First-principles data

## Mg2H3F (Imma)
PBEsol results
mean separation ⟨d⟩ between hydrogen and its 3 closest neighbors: 1.949 angstrom